Calculated properties

## clean (001)-oriented monoclinic HfO$_{2}$ surface, surface O atom (bonded to Hf, and to C of the adsorbate; 0.4 Å above the adsorbate-free surface's top heavy atom) beside reacted acetic acid (split into C2H3O (on Hf and O) and OH (on Hf)), coverage = 0.95/nm2
HSE06 ΔSCF on r2SCAN+rVV10 geometries results
remark: its lab check passed, but had no case like this; the surface is metastable, as it has a lower form; other products may be lower
O 1s XPS binding energy referred to the vacuum level of the surface before adsorption and calibrated to a single measured peak: 538.23 eV
O 1s binding energy shift relative to the substrate peak: 2.19 eV

## hydroxylated (101) face of α-cristobalite (SiO$_{2}$) bearing 4.9 Q³ silanols per nm², etch step (*O)3Si(SH) + HF(g) → (*O)3SiF + H2S(g) (HF replacing SH), lateral cell size: 1.63 nm²
r2SCAN+rVV10 results
zero-point vibrational energy (ZPVE) correction to the barrier height from the adsorbed state: -0.09 eV
zero-point correction to the barrier measured from the separated reactants: -0.03 eV
ZPE correction to E$_{ads}$ (before reaction): 0.06 eV
ZPE correction to the reaction energy (separated reactants → separated products): -0.03 eV

## cyclic C(CHCH$_{3}$)CHCH(O)CHCH adsorbed on the Ru(10$\bar{1}$1) surface
optB88-vdW//rev-vdW-DF2 results
remark: the same calculation in rev-vdW-DF2 missed its lab check
formation energy relative to CH$_{4}$(g), H$_{2}$O(g) and H$_{2}$(g): 4.93 eV

## reaction Ir(Me-amd)* + H* → Ir* + HMe-amd* on Ir(111), HMe-amd: N,N'-dimethylacetamidine, Me-amd: N,N'-dimethylacetamidinate
harmonic transition-state theory on optB88-vdW//rev-vdW-DF2 results
remark: the same calculation in rev-vdW-DF2 missed its lab check on barriers; the saddle is only one stage's, and another may be higher; DFT didn't follow the whole path
log10 k$_{fwd}$ (s⁻¹ per site, unit coverages) at 200 °C: -2.5
log10 k$_{fwd}$ (s⁻¹ per site, unit coverages) at 300 °C: -0.1
log10 k$_{fwd}$ (s⁻¹ per site, unit coverages) at 400 °C: 1.6
lg(k$_{rev}$/s⁻¹) at 300 °C, site-normalised, unit coverages: 8.2

## MoF$_{6}$ + Zn → MoF$_{5}$ + ZnF reaction with all species adsorbed on Mo(110)
rev-vdW-DF2 results
remark: this method missed its lab check; an adsorbed state has a lower form, perhaps behind a barrier; only an estimate, as no saddle converged; further bonds break past the saddle
activation energy relative to the separately adsorbed reactants: 0.63 eV

## gas-phase protolysis Ni(CH2CHCH2)Cp + CH3OH → Ni(CH3O)Cp + CH3CHCH2
transition-state theory with Eckart tunneling on r2SCAN-D4//ωB97X-D3(BJ) results
remark: the same calculation in ωB97M-V missed its lab check on rates; needs a change of spin, so may be far slower
log10 of the HPL rate coefficient (cm³ molecule⁻¹ s⁻¹) on the triplet PES at 100 °C: -23.2
log10 of the HPL rate coefficient (cm³ molecule⁻¹ s⁻¹) on the triplet PES at 200 °C: -21.1
log10 of the HPL rate coefficient (cm³ molecule⁻¹ s⁻¹) on the triplet PES at 300 °C: -19.7
log10 of the HPL rate coefficient (cm³ molecule⁻¹ s⁻¹) on the triplet PES at 400 °C: -18.7

## the reaction AlH2(Me-amd)* → AlH2* + Me-amd* on Al/Ni-terminated NiAl(110), Me-amd: N,N'-dimethylacetamidinate
rev-vdW-DF2 results
remark: this method puts whole depositions too far uphill
ΔE$_{rxn}$ (species adsorbed separately): 0.60 eV

## gas-phase ion-pair formation e⁻ + NHSiMe3 → (CH3)2SiNH⁺ + CH3⁻ + e⁻, parent molecule: trimethylsilylaminyl radical
ωB97M-V//ωB97X-D3(BJ) results
remark: not checked against measurements
thermochemical reaction threshold ΔE(0 K): 9.99 eV

## H/Si(100)-(2×1) at one H per dimer atom, reaction Si-H* + Hf(NEtMe)4 → Si-NEtMe* + HfH(NEtMe)3 (Hf(NEtMe)4 = tetrakis(ethylmethylamido)hafnium), surface cell area 1.18 nm², p = 10 Pa
transition-state theory on HSE06-D3(BJ)//r2SCAN+rVV10 results
remark: r2SCAN+rVV10 missed its lab check on sticking probabilities; a higher saddle may lie on the way; an unconfirmed saddle; crowded by its periodic images; from a constrained structure, not a true saddle; with estimated vibrations
common logarithm of the forward reaction rate coefficient (per second, from the adsorbed state) at 250 °C: 1.2

## gaseous AlMe(NMe2), name: (dimethylamido)(methyl)aluminium
ωB97M-V//ωB97X-D3(BJ) results
remark: not checked against measurements
first vertical ionization energy: 7.00 eV
ionization energy (adiabatic): 6.11 eV
vertical electron affinity (VEA): 0.72 eV
adiabatic electron affinity: 1.08 eV
vertical detachment energy of the anion: 1.31 eV

## F in place of one Si atom 4.5 Å below the Si-terminated hexagonal MoSi2(10-11) surface, F moves off-site on relaxation
rev-vdW-DF2 results
remark: this method missed its lab check on pure metals
incorporation energy of F in place of Si (F supplied by gaseous HF minus ½ H$_{2}$, displaced atom going to crystalline Si): 3.21 eV

## NbCl$_{5}$ adsorption complex on clean Rh(111), molecular adsorbate, areal density 1.01 nm⁻²
rev-vdW-DF2 results
remark: at best metastable, as a reacted form is lower in r2SCAN+rVV10
shortest adsorbate–surface Nb–Rh distance: 2.44 angstrom

## ordered In$_{0.125}$Al$_{0.875}$N in Cm, #8, K dopant on an Al site (KAl), chemically ordered alloy, 2a site, 4 N neighbors, mean bond length 1.91 Å, elemental reservoirs
r2SCAN with HSE06 band edges + a polaron self-interaction correction results
remark: a lower state may be missing; not converged with the cell's size; not checked against measurements
ΔH$_{f}$ (E$_{F}$ = E$_{VBM}$ + E$_{g}$/2): 7.74 eV
equilibrium charge state for a mid-gap Fermi level: -1 e

## self-trapped holes (a peroxide at charge +2) in amorphous InGaZnO4 (cooled at 270 K/ps), on atoms within a few Å of an O site at the top of the valence band, originally bonded to Ga at 1.86 Å, Zn at 1.93 Å, In at 2.09 Å
r2SCAN results
remark: a learned potential made the glass; not checked against measurements, and a related check on crystals missed; one site in one model; the holes would rather be in the valence band
(2+/0) transition level below the conduction band: 1.58 eV
(2+/0) transition level above the valence band: -0.07 eV

## the reaction Ti(NH3)Br* → TiBr* + NH3* on N/Ti-terminated TiN(100)
harmonic transition-state theory on optB88-vdW//rev-vdW-DF2 results
remark: the same calculation in rev-vdW-DF2 missed its lab check on barriers; a lower minimum than the products' lies just after the saddle
lg(k$_{rev}$/s⁻¹) at 300 °C, site-normalised, unit coverages: 10.7

## amorphous hydrogenated silicon carbonitride (a-SiCN:H) containing 39 at.% hydrogen (Si$_{36}$N$_{22}$C$_{28}$H$_{54}$ model), reaction Si-C + H2O → Si-OH + H-C of one molecule with one Si-C bond, mean of representative bonds, n = 3
PBE0-D3(BJ) on r2SCAN+rVV10 geometries results
remark: the same calculation in r2SCAN+rVV10 missed its lab check on reaction energies; the glass is a bond-switching model
energy of the product minus that of the free molecule plus the empty glass: 0.60 eV

## Cu in Fm$\bar{3}$m, #225, vacancy-mediated Li diffusion, substituting for Cu, as a complex with a vacant Cu site
r2SCAN results
remark: not checked against measurements
migration barrier in all three dimensions: 0.77 eV
energy of the highest solute–vacancy exchange transition state above the lowest-energy solute–vacancy pair: 0.30 eV
vacancy–solute binding energy, positive for attraction: 0.04 eV

## gas-phase reaction cyclo[CH2CH2CH2CH2CH2CH2CHCH] → cyclo[CH2CH2CH2CH2CHCHCHCH] + H2
r2SCAN-D4//PBE0-D3(BJ) results
remark: not checked against measurements
reaction enthalpy at 298 K: 88.2 kJ/mol

## fifth intermediate in the aqueous cleavage of the Si-N bond of Si(NH2)2F-NHSiH3 (a cluster model of silicon nitride) by NH3, 3 further explicit waters, etchant at 1 mol/L, associative path; at this point: adduct
ωB97M-V/SMD//B3LYP-D4 results
WBI(Si–N_leaving): 0.40
IAO net charge q(Si) of the central atom: 1.75 e
partial charge on the leaving nitrogen from intrinsic atomic orbital analysis: -0.92 e
Wiberg bond index (WBI) for the new Si-O bond: 0.59

## CuAu-type In$_{0.5}$Ga$_{0.5}$As, Zr diffusing interstitially, an ordered alloy, path: the lowest for long-range travel within one plane, charge +2
HSE06 results
remark: not checked against measurements
minimum eigenvalue of ΔP$_{ij}$ = P$_{ij}$(saddle) − ⟨P$_{ij}$(ground state)⟩, averaged over orientations, P being the elastic dipole tensor (positive for expansion): -6.2 eV
intermediate principal value of the saddle-point elastic dipole tensor relative to the orientation-averaged ground state (positive = expansive): -3.0 eV
highest principal value of the activation elastic dipole tensor (saddle point minus orientation-averaged ground state, positive for expansion): 0.0 eV

## a-In-Ga-Zn-O with an In:Ga:Zn atomic ratio of 3:1:1
HSE06 results
remark: a learned potential made the glass; this method's gaps are too narrow, to judge by measurements; larger cells give narrower gaps
calculated energy gap including band-tail states: 2.22 eV

## ligand exchange [Sb(OH)$_{6}$]⁻ + H⁺ + Cl⁻ → [SbCl(OH)$_{5}$]⁻ + H$_{2}$O in water
ωB97M-V/C-PCM//B3LYP-D4 with no outer waters and a literature proton hydration energy results
remark: not checked against measurements, and ωB97M-V/SMD's mean absolute error on binding constants is 8.1 log units
decadic logarithm of K$_{eq}$ at 25 °C: 4.5

## decomposition of adsorbed Al(CH$_{3}$)$_{2}$F to adsorbed Al(CH$_{3}$)F and adsorbed CH$_{3}$ on the W(110) surface
rev-vdW-DF2 results
remark: this method missed its lab check; a bond is so stretched that an adsorbate may be little more than its pieces; no saddle, as the path falls straight to the products; the top lies below the separated reactants or products
forward barrier on the proposed reaction coordinate, measured from the adsorbed reactant: -0.03 eV

## lone Cu adatom on the Bi-alloyed Co(0001) surface, with Bi in 25% of top-layer sites
RPBE results
remark: the adatom is metastable, as it's lower once it enters or rearranges the surface; the added element's arrangement is assumed
energy change when the adatom swaps with a surface atom: -0.680 eV